trigonal VBaPO6 in P312, No. 149 was studied in PBEsol+U, where its m_e* equals 1.51 m_e. trigonal Zn3SeTe2 in P3m1, No. 156 was studied in PBEsol, where its m_h* (harmonic average over directions) equals 0.183 m_e, its Hill-averaged shear modulus G_H equals 25.17 GPa, its VRH Young's modulus equals 65.36 GPa, its elastic stiffness c11 equals 92.80 GPa and its elastic stiffness c12 equals 36.65 GPa. Within PBEsol, tetragonal zinc(II) selenide (ZnSe) in I4/m, No. 87 is found to have a formation energy from the elements of -0.54 eV/atom. Measurements on ZnSe (F-43m) find a formation enthalpy of -163 kJ/mol, or -0.8447 eV/atom (298 K). Within LDA, orthorhombic CuYC2 in Amm2, No. 38 is found to have a mean density of states in a window of roughly ±0.2 eV centred on E_F of 0.214 states/eV per atom and a Fermi-surface average of v_F of 5.477 10⁵ m/s. orthorhombic CuPdSc in Cmcm, No. 63 was studied in PET-OMat-S (machine-learned potential), where its lowest q = 0 optical phonon frequency ν_opt (minus sign if imaginary) equals 74.79 cm⁻¹. Within HSE06, tetragonal SnIn2AgAu2 in P-4m2, No. 115 (ε_biax = -2.25% in the (001) plane) is found to have a mean density of states in a window of roughly ±0.2 eV centred on E_F of 0.283 states/eV per atom and a mean in-plane stress σ_∥ (positive = tensile) of -1.352 GPa. orthorhombic Mg3Sr2O5 in Immm, No. 71 was studied in HSE06, where its theoretical E_g (direct) equals 3.340 eV. tetragonal NbSrNO2 in I4cm, No. 108 was studied in r2SCAN, where its volume equals 13.4 A^3/atom. tetragonal ZnPd5Se in P4/mmm, No. 123 was studied in AM05, where its volume equals 15.2 A^3/atom. Within r2SCAN50, tetragonal cadmium diarsenide (CdAs2) in I4122, No. 98 ([001] axis strained uniaxially by -1.6%) is found to have a theoretical bandgap of 3.22 eV. Experimentally, unstrained CdAs2 (tetragonal, I4122) has a band gap of 1.0 eV. tetragonal Al4Ti2La in I4/mmm, No. 139 was studied in r2SCAN, where its mass per unit volume equals 4.212 g/cm³, its nearest-neighbor distance averaged over all atoms equals 2.783 Å, its a-axis lattice constant equals 7.066 Å, its c lattice constant equals 5.409 Å and its average of the 10 shortest interatomic distances from the Ti site equals 2.856 Å. hexagonal RhTiSi in P63/mmc, No. 194 was studied in HSE06, where its formation energy from the elements equals -1.02 eV/atom. Within HSE06, monoclinic Al6ZnSr2 in C2/m, No. 12 is found to have a mean density of states in a window of roughly ±0.2 eV centred on E_F of 0.300 states/eV per atom. hexagonal tin arsenide (SnAs) in P63/mmc, No. 194 was studied in AM05 (remark: doubtful), where its Fermi-surface average of v_F equals 9.596 10⁵ m/s. Ga3AlP2Sb2 in Cmm2 was studied in r2SCAN, where its volume equals 24.4 A^3/atom. cubic niobium monoxide (NbO) in Pm-3m, No. 221 ([111] axis strained uniaxially by +1%) was studied in LAK, where its mean density of states in a window of roughly ±0.2 eV centred on E_F equals 0.334 states/eV per atom, its total energy per atom referenced to zero strain equals 1.051 meV/atom and its stress along the uniaxial loading direction (positive for tension) equals 2.861 GPa. orthorhombic ZnHg3Se2Te2 in Pmm2, No. 25 was studied in HSEsol, where its theoretical bandgap equals 0.18 eV. Within MS0, tetragonal AlAg in P4/mmm, No. 123 is found to have a theoretical bandgap of 0.00 eV. rhombohedral In2Sc2C in R-3m, No. 166 was studied in MACE-MPA-0 (machine-learned potential) (remark: without LO-TO splitting), where its highest phonon wavenumber at q = 0 (without LO–TO splitting) equals 404 cm⁻¹. Within HSE06, Ca2SnGeAs4 in I-4 is found to have a theoretical bandgap of 1.38 eV. Within r2SCAN+D3(BJ), tetragonal AgZr2Hf in P4/mmm, No. 123 is found to have a formation energy from the elements of -0.08 eV/atom. trigonal GaBP2 in P3m1, No. 156 was studied in HSE06, where its formation energy from the elements equals -0.21 eV/atom. rhombohedral niobium trialuminide (NbAl3) in R-3m, No. 166 was studied in PBEsol, where its bulk modulus K equals 130 GPa. Within r2SCAN, tetragonal La3O4I in P4/mmm, No. 123 (lattice fixed to that of La3O4At) is found to have a nearest-neighbor distance averaged over all atoms of 2.534 Å and an average of the 20 shortest interatomic distances from the I site of 3.999 Å.